Formula  Case  Functional  Remark  Result
surface dissociation step B2(ad) → 2 B(ad) on molybdenum(321)  -  r²SCAN+rVV10//rev-vdW-DF2  the same calculation in rev-vdW-DF2 missed its lab check  activation energy from the adsorbed reactant 1.16 eV
the reaction Ru(cyclo[CH2CHCHCHCHCH])* → Ru* + cyclo[CH2CHCHCHCHCH]* on Ru(10-11)  -  optB88-vdW//rev-vdW-DF2  the same calculation in rev-vdW-DF2 missed its lab check; the barrier may be too low, as DFT didn't follow the whole path  activation energy from the adsorbed reactant 0.61 eV
SiN* → N* + Si* on Ir(211)  -  optB88-vdW//rev-vdW-DF2  the same calculation in rev-vdW-DF2 missed its lab check  activation energy from the adsorbed reactant 0.76 eV
the reaction cyclo[C(CHCH3)CHCHCHCH]* → cyclo[C(CHCH2)CHCHCHCH]* + H* on Rh(111)  -  RPBE//rev-vdW-DF2  -  activation energy from the adsorbed reactant 0.75 eV; saddle-point energy with respect to the gaseous reactant -0.90 eV
reaction Cu(dmap)2* → Cu(dmap)* + dmap* on Al-terminated θ-CuAl2(001) precovered with 1.1 dmap per nm²  1.83 nm² cell, dmap: 1-dimethylamino-2-propoxide  r²SCAN+rVV10//rev-vdW-DF2  the same calculation in rev-vdW-DF2 missed its lab check on clean surfaces' barriers; the surface itself rearranges  activation energy from the adsorbed reactant 0.23 eV; saddle-point energy with respect to the gaseous reactant -4.05 eV
conversion of surface-bound cyclopentadienyl into surface-bound cyclo[CCHCHCHCH] and an adsorbed hydrogen atom on the Al/Sc-terminated (111) face of Al3Sc  -  RPBE//rev-vdW-DF2  -  activation energy from the adsorbed reactant 1.75 eV